[r²SCAN] HgPb2I3Cl (Cm) (remark: doubtful: the cell and its end members may not have kept one structure): E_mix (ref. HgPb2Cl4 and HgPb2I4, both C2/m) = 8.739 meV per atom